{"formula": "Cu3Se2", "sg": "Cm, #8", "case": "In substituting for Cu (7-fold site), 1 in 18", "xc": "PBEsol+D3", "remark": "doubtful: it includes the strain energy of another functional's geometry", "substitutional energy [eV]": -0.17}
{"formula": "NaLiV2O6(0 0 1) slab", "sg": "C2/c, #15", "case": "5.4 Å film", "xc": "PET-OMat-S (machine-learned potential)", "E_surf [J/m^2]": 0.36}
{"formula": "Sc7InN8", "sg": "C2/m, #12", "case": "Hf substituting for Sc (site 4 of 4), 1 in 21", "xc": "DFT-PBE", "remark": "doubtful", "substitutional energy [eV]": -0.23}
{"formula": "Sc2S3(0 1 0) slab", "sg": "C2/m, #12", "case": "21.9 Å film", "xc": "vdW-DF-cx", "VBM depth below vacuum [eV]": 5.23}
{"formula": "TaMoO4(0 0 1) slab", "sg": "P21/c, #14", "case": "7.4 Å film", "xc": "DFT-PBE", "near-Fermi-level density of states (DOS, window half-width ≈ 0.2 eV) [states/eV per atom]": 0.330}
{"formula": "WSnS4", "sg": "Imma, #74", "xc": "DFT-r2SCAN", "near-Fermi-level density of states (DOS, window half-width ≈ 0.4 eV) [states/eV per atom]": 0.353}
{"formula": "HfZrCN", "sg": "P3m1, #156", "xc": "PET-MAD-S 1.6 (machine-learned potential)", "remark": "without LO-TO splitting", "top zone-centre optical mode [cm-1]": 690}
{"formula": "YB6", "sg": "Pm-3m, #221", "case": "neutral native B interstitial, 28-atom cell", "xc": "DFT-PBEsol", "near-Fermi-level density of states (DOS, window half-width ≈ 0.4 eV) [states/eV per atom]": 0.102}